Ag4TiSe4 (I-42m), hole transport / HSE06 + spin-orbit coupling / Seebeck coefficient S at T = 900 K and doping concentration 1e+18 cm⁻³ 735 μV/K / Seebeck coefficient S at T = 900 K and doping concentration 1e+19 cm⁻³ 537 μV/K / Seebeck coefficient S at T = 900 K and doping concentration 1e+20 cm⁻³ 340 μV/K / Seebeck coefficient S at T = 900 K and doping concentration 1e+21 cm⁻³ 159 μV/K
Bi2Se2S (R3m) / r2SCAN+rVV10 / average on-site harmonic force constant for bismuth 90 N/m / average on-site harmonic force constant for selenium 76 N/m / average on-site harmonic force constant for sulfur 74 N/m
Ag2ZnSiO4 (I-4) / DFT-r2SCAN / peak center of the strongest Raman line 854 1/cm / area percentage of the strongest Raman peak 69 / absolute Raman scattering efficiency of the strongest line 170 ×10⁻⁹ per cm per sr / total Raman scattering efficiency 250 ×10⁻⁹ per cm per sr / ⟨ε_∞⟩ 4.09
Mn6FeCo (P4/mmm) / DFT-r2SCAN (remark: without LO-TO splitting) / highest Γ-point phonon frequency 290 1/cm